[LC-ωPBE-D3(BJ)/SMD//B3LYP-D4] formation of [Si(OH)3(OBH3)]⁻ and H2O from [Si(OH)3(BH3)]⁻ and H2O2 in aqueous solution, 1 mol dm⁻³ in pure water, undissociated forms, no explicit solvent (remark: checked against only a few measurements): Gibbs free energy change for the reaction at 25 °C = -477.7 kJ mol⁻¹
[ωB97M-V//ωB97X-D3(BJ)] the gas-phase dissociation SnH3(NHtBu)⁺ → SnH3⁺ + NHtBu (remark: not checked against measurements): fragmentation energy at 0 K = 2.68 eV
[r2SCAN] one added water molecule (whole or as two hydroxyls) in amorphous In-Ga oxide (In:Ga = 3:1), at a site beside a void where it rests at charge 0 as two hydroxyls, with O bonded to In at 2.08 Å, In at 2.18 Å, and O bonded to Ga at 2.02 Å, In at 2.11 Å (remark: a learned potential made the glass; not checked against measurements, and a related check on crystals missed; one site in one model): energy difference ΔE (two hydroxyls minus intact molecule) = -0.38 eV
[HSE06 on r2SCAN geometries] low-density a-InGaZnO4 model with ρ = 5.24 g·cm⁻³, O atom (neighbours Ga at 1.85 Å (which has 4 O), Ga at 1.88 Å (4 O), In at 2.23 Å (5 O); 2.75 Å from the defect) at interstitial H (charge -1; as H on metal; nearest metals In at 1.7 Å, Ga at 2.7 Å, Zn at 3.0 Å, Zn at 3.3 Å and Ga at 3.5 Å) (remark: such values missed their lab check; a learned potential made the glass; usually not the lowest form at this charge): ¹⁷O quadrupole coupling C_Q (eQV_zz/h) = 5.71 MHz, quadrupole asymmetry parameter η = 0.63